DFT results

DFT (r2SCAN) predicts that NaBH$_{4}$ (R3) has a modulus of rigidity (G) of 6 GPa and a tensile modulus of 16 GPa.
DFT (r2SCAN) predicts that Ga$_{3}$NiMn (P3m1) has a modulus of rigidity (G) of 54 GPa and a tensile modulus of 139 GPa.
DFT (r2SCAN) predicts that Be$_{3}$Pd$_{2}$Fe (P4/mmm) has a modulus of rigidity (G) of 76 GPa and a tensile modulus of 197 GPa.
r2SCAN+rVV10 gives Bi$_{2}$LaLi$_{3}$ (P$\bar{3}$m1) a modulus of rigidity (G) of 30 GPa and a tensile modulus of 72 GPa.